First-principles data

high-temperature clinopyroxene LiCrSi2O6, non-spin-polarized
functional: r2SCAN+rVV10
ΔE vs. ferromagnetic start: 2581 meV per Cr atom

spinel cadmium thiochromite, alternating spin-up and spin-down (001) planes
functional: PBEsol+U
remark: doubtful: it includes the strain energy of another functional's geometry
ΔE vs. ferromagnetic start: 57.70 meV per Cr atom